When a complex of a vacancy on the O sublattice and La incorporated on the Sr sublattice in antiferrodistortive SrTiO3 (q = +3, on O with 2×Ti at 1.96 Å and 4×Sr at 2.67–2.85 Å) is calculated with r2SCAN (remark: such values missed their lab check), the initial-state contribution to the O 1s XPS binding-energy shift from the pristine crystal, averaged over 2 atoms 4.1 Å from the defect centre is 0.76 eV, the O 1s binding energy shift relative to defect-free bulk in the initial-state approximation (single atom 4.8 Å from the defect centre) is 0.22 eV and the O 1s binding energy shift relative to defect-free bulk in the initial-state approximation (single atom 6.3 Å from the defect centre) is 0.20 eV.
We ran r2SCAN on a complex of Y incorporated on the Hf sublattice and Lu incorporated on the Hf sublattice in monoclinic HfO2 [P21/c, #14] (in the q = 0 charge state) (remark: such values missed their lab check) and found that its O 1s binding energy shift relative to defect-free bulk in the initial-state approximation (single atom 5.7 Å from the defect centre) is 0.24 eV.